{"formula": "CrNbS2Se2", "sg": "P2/m", "xc": "rev-vdW-DF2", "DOS within ~0.2 eV of EF [states/eV per atom]": 0.439, "spin polarization near the Fermi level [%]": 17.19, "largest local spin magnetic moment μ_spin [Bohr magnetons]": 2.397}
{"formula": "Nb2C (niobium hemicarbide)", "sg": "P-3m1", "case": "uniaxial strain ε = -0.75% along [11-20]", "xc": "DFT (PBE)", "DOS within ~0.2 eV of EF [states/eV per atom]": 0.453, "E(ε) − E(0) [meV atom⁻¹]": 0.663, "stress along the uniaxial loading direction (positive for tension) [GPa]": -1.924}